At the DD-PBE0 on HSE06 geometries level, a B–C defect pair (B_Si–C_Si) in 4H-silicon carbide (4H polytype, charge 0, spin 1/2, on the quasi-cubic site of Si and the quasi-cubic site of Si, about C1 symmetry, nucleus: Si with 4 C at 1.86 to 1.92 Å, 1.92 Å from the atom with the most spin) shows a net spin on the atom (in its Voronoi cell) of 0.013 electrons.

According to r2SCAN on HSE06 geometries, a Tc-for-Al substitution (Tc_Al) in AlN (aluminum nitride) (charge -2, spin 2, about Cs symmetry, nucleus: Al with 4 N at 1.87 to 1.90 Å, 5.09 Å from the atom with the most spin, mean of 2 alike) has a net spin on the atom (in its Voronoi cell) of 0.006 electrons.

At the HSE level, Bi on Si's site next to Pt on Si's site in diamond cubic Si [Fd-3m] (charge 0, spin 1/2, about Cs symmetry, nucleus: Si with 3 Si at 2.34 Å and 1 Bi at 2.62 Å, 4.34 Å from the atom with the most spin, mean of 2 alike) (remark: the ground state is unsure) shows a net spin on the atom (in its Voronoi cell) of 0.038 electrons, a net s spin on the atom (in its PAW sphere) of 0.001 electrons, a net p spin on the atom (in its PAW sphere) of 0.012 electrons and a net d spin on the atom (in its PAW sphere) of 0.001 electrons.

According to HSE, a Zn–vacancy defect pair (Zn_Ga–v_P) in GaP (gallium phosphide) (charge +1, spin 1/2, about C3v symmetry, nucleus: Ga with 3 P at 2.32 Å, with the most spin, mean of 3 alike) (remark: this charge is never the stable one) has a net spin on the atom (in its Voronoi cell) of 0.210 electrons, a net s spin on the atom (in its PAW sphere) of 0.010 electrons, a net p spin on the atom (in its PAW sphere) of 0.089 electrons and a net d spin on the atom (in its PAW sphere) of 0.002 electrons.

According to HSE, a Lu–Si defect pair (Lu_Hf–Si_Hf) in monoclinic hafnium oxide (charge 0, spin 1/2, about C1 symmetry, nucleus: Si with 5 O at 1.67 to 1.84 Å, part of the defect, 2.95 Å from the atom with the most spin) (remark: a lower, rearranged state exists) has a net spin on the atom (in its Voronoi cell) of -0.004 electrons, a net s spin on the atom (in its PAW sphere) of -0.002 electrons and a net p spin on the atom (in its PAW sphere) of -0.004 electrons.

At the DD-PBE0 on HSE06 geometries level, a F–H defect pair (F_O–Hᵢ) in zircon (ZrSiO₄) (charge -1, spin 1/2, about C1 symmetry, nucleus: Zr with 7 O at 2.19 to 2.35 Å and 1 F at 2.30 Å, with the most spin) shows a net spin on the atom (in its Voronoi cell) of 0.705 electrons.

At the r2SCAN on HSE06 geometries level, an In antisite on the P site (In_P) in InP (indium phosphide) (charge -1, spin 1/2, about Cs symmetry, nucleus: P with 4 In at 2.56 to 2.57 Å, 4.26 Å from the atom with the most spin, mean of 2 alike) shows a net spin on the atom (in its Voronoi cell) of 0.063 electrons.

At the r2SCAN on HSE06 geometries level, a Ta–vacancy defect pair (Ta_Sn–v_Sn) in rutile tin dioxide (charge -2, spin 1/2, about C1 symmetry, nucleus: Ta with 6 O at 1.82 to 2.15 Å, part of the defect, 5.03 Å from the atom with the most spin) shows a net spin on the atom (in its Voronoi cell) of 0.000 electrons.

According to r2SCAN on HSE06 geometries, a P–Y defect pair (P_Si–Y_Hf) in hafnon (hafnium silicate) (charge -1, spin 1/2, about C1 symmetry, nucleus: Si with 4 O at 1.62 to 1.63 Å, 5.47 Å from the atom with the most spin) (remark: this charge is never the stable one) has a net spin on the atom (in its Voronoi cell) of 0.001 electrons.

At the HSE level, La on Al's site next to Y on Al's site in α-Al2O3 [R-3c] (charge +1, spin 1/2, about C1 symmetry, nucleus: Y with 10 O at 2.02 to 3.06 Å, part of the defect, 2.51 Å from the atom with the most spin) shows a net spin on the atom (in its Voronoi cell) of -0.007 electrons, a net s spin on the atom (in its PAW sphere) of -0.002 electrons, a net p spin on the atom (in its PAW sphere) of -0.003 electrons, a net d spin on the atom (in its PAW sphere) of -0.010 electrons and a net f spin on the atom (in its PAW sphere) of 0.001 electrons.

At the HSE level, a S–Sn defect pair (S_O–Sn_Si) in low quartz (silica) (charge -1, spin 1/2, about C1 symmetry, nucleus: Sn with 3 O at 1.98 to 2.01 Å and 1 S at 2.49 Å, part of the defect and with the most spin) shows a net spin on the atom (in its Voronoi cell) of 0.398 electrons, a net s spin on the atom (in its PAW sphere) of 0.264 electrons, a net p spin on the atom (in its PAW sphere) of 0.077 electrons, a net d spin on the atom (in its PAW sphere) of 0.018 electrons and a net f spin on the atom (in its PAW sphere) of 0.007 electrons.

At the DD-PBE0 on HSE06 geometries level, a substitutional Pt dopant (Pt_Ge) in Ge (germanium) (at the measured lattice, charge +1, spin 1/2, about C3v symmetry, nucleus: Ge with 1 Pt at 2.41 Å and 3 Ge at 2.44 to 2.48 Å, 2.41 Å from the atom with the most spin, mean of 3 alike) (remark: sensitive to the k-mesh) shows a net spin on the atom (in its Voronoi cell) of 0.035 electrons.

At the PBEsol on HSE06 geometries level, a Ga–vacancy defect pair (Ga_As–v_As) in GaAs (gallium arsenide) (charge 0, spin 1/2, about C1 symmetry, nucleus: Ga with 3 As at 2.43 to 2.51 Å and 1 Ga at 2.48 Å, 2.48 Å from the atom with the most spin) shows a net spin on the atom (in its Voronoi cell) of 0.112 electrons.

At the r2SCAN on HSE06 geometries level, a substitutional vanadium dopant in diamond (carbon) (charge 0, spin 1/2, about D2d symmetry, nucleus: C with 4 C at 1.53 to 1.55 Å, 4.37 Å from the atom with the most spin, mean of 8 alike) shows a net spin on the atom (in its Voronoi cell) of 0.000 electrons.

At the r2SCAN on HSE06 geometries level, Cd on Ga's site next to In on Ga's site in wurtzite GaN [P63mc] (charge +1, spin 1, about C1 symmetry, nucleus: Cd with 4 N at 2.11 to 2.20 Å, part of the defect, 2.19 Å from the atom with the most spin) shows a net spin on the atom (in its Voronoi cell) of 0.063 electrons.

According to HSE, a Fe-for-Hf substitution (Fe_Hf) in HfZrO₄ (HZO) [Pc] (polar orthorhombic phase, Hf and Zr in alternate (001) planes, charge +1, spin 5/2, about C1 symmetry, nucleus: Hf with 7 O at 2.02 to 2.29 Å, 4.07 Å from the atom with the most spin) (remark: a lower, rearranged state exists) has a net spin on the atom (in its Voronoi cell) of -0.011 electrons, a net p spin on the atom (in its PAW sphere) of -0.001 electrons and a net d spin on the atom (in its PAW sphere) of -0.010 electrons.

According to r2SCAN on HSE06 geometries, a Re-for-Si substitution (Re_Si) in beta-silicon nitride (charge +1, spin 1, about Cs symmetry, nucleus: Si with 4 N at 1.73 to 1.76 Å, 3.25 Å from the atom with the most spin, mean of 2 alike) has a net spin on the atom (in its Voronoi cell) of 0.015 electrons.

According to r2SCAN on HSE06 geometries, a Co-for-La substitution (Co_La) in hexagonal lanthanum oxide (charge +1, spin 5/2, about C3v symmetry, nucleus: La with 7 O at 2.32 to 2.72 Å, 3.35 Å from the atom with the most spin, mean of 3 alike) has a net spin on the atom (in its Voronoi cell) of 0.001 electrons.

At the PBEsol on HSE06 geometries level, a Sn–vacancy defect pair (Sn_Ge–v_Si) in zinc-blende GeSi (an ordered alloy, charge -1, spin 1/2, about Cs symmetry, nucleus: Si with 4 Ge at 2.39 to 2.40 Å, 7.14 Å from the atom with the most spin, mean of 2 alike) (remark: sensitive to the k-mesh) shows a net spin on the atom (in its Voronoi cell) of 0.012 electrons.

At the r2SCAN on HSE06 geometries level, Mg on In's site next to interstitial F in bixbyite In2O3 [Ia-3] (charge -1, spin 1/2, on the In site with 6 O at a mean 2.18 Å, about C1 symmetry, nucleus: F with 2 In at 2.13 to 2.16 Å and 1 O at 2.33 Å, part of the defect, 2.33 Å from the atom with the most spin) (remark: a lower, rearranged state exists) shows a net spin on the atom (in its Voronoi cell) of 0.057 electrons.

At the DD-PBE0 on HSE06 geometries level, a F–N defect pair (F_O–N_O) in m-zirconia (charge +1, spin 1/2, on the O site with 3 Zr at a mean 2.09 Å and the O site with 3 Zr at a mean 2.09 Å, about C1 symmetry, nucleus: Zr with 5 O at 2.05 to 2.22 Å, 1 N at 2.13 Å and 1 F at 2.35 Å, 2.13 Å from the atom with the most spin) (remark: this charge is never the stable one) shows a net spin on the atom (in its Voronoi cell) of -0.005 electrons.

According to r2SCAN on HSE06 geometries, C on B's site next to N on B's site in h-BN [P63/mmc] (at the measured lattice, charge 0, spin 1/2, about C1 symmetry, nucleus: C with 3 N at 1.28 to 1.42 Å, part of the defect, 2.89 Å from the atom with the most spin) has a net spin on the atom (in its Voronoi cell) of 0.038 electrons.